Computed values

Formula	Case	Theory	Remark	Change in transition-state energy from the clean surface, with both energies relative to the gas [eV]
the reaction HCOOH* → HCO* + OH* on Ru(0001) precovered with 1.3 PhEt per nm²	1.59 nm² cell, PhEt: ethylbenzene	RPBE//rev-vdW-DF2	the clean surface's cell may differ in width	0.09
the reaction MoF6* + Si* → MoF5* + SiF* on Mo(110) precovered with 10.7 Si per nm²	1.12 nm² cell	r2SCAN+rVV10//rev-vdW-DF2	the same calculation in rev-vdW-DF2 missed its lab check on clean surfaces' barriers; the surface itself rearranges; only an estimate, as no saddle converged; the clean surface's value is doubtful; further bonds break past the saddle	0.87
reaction H2* → 2 H* on Ir(111) precovered with 2.5 (MeCp) per nm²	cell cross-section 1.61 nm^2	RPBE//rev-vdW-DF2	the saddle is mainly another motion than the bond's breaking; the clean surface's cell may differ in width; the clean surface's value is doubtful	0.46
reaction Rh(acac)(cod)* → Rh(CH3C(O)CHC(CH2)O)(cod)* + H* on Rh(111) precovered with 3.8 NH per nm²	1.57 nm² cell, acac: acetylacetonate, cod: 1,5-cyclooctadiene	RPBE//rev-vdW-DF2	the barrier may be too high, as the path starts above the reactants' lowest state	1.21